compound	space group	method	result
Zn3CdSe2STe	#8	LAK	effective mass of electrons 0.16 m_e
AuPbSnI7	#1	DFT (r2SCAN)	unit cell dimension a 4.659 angstrom; lattice constant b 7.613 angstrom; cell length c 12.42 angstrom; crystal density 5.743 g cm⁻³; average nearest-neighbour interatomic distance 2.881 angstrom
V2ZrC2	#166	DFT (PBEsol)	DOS within ~0.2 eV of E_F 0.434 states/eV per atom
AgLiZrHf	#99	DFT (r2SCAN)	DOS within ~0.2 eV of E_F 0.412 states/eV per atom; free-carrier plasma energy averaged over all directions 3.821 eV; in-plane Drude plasma frequency 3.986 eV; Drude plasma frequency for light polarized along c 3.467 eV; ⟨ρλ⟩ (orientational average) 20.01 10⁻¹⁶ Ω m²; in-plane ρλ product 18.45 10⁻¹⁶ Ω m²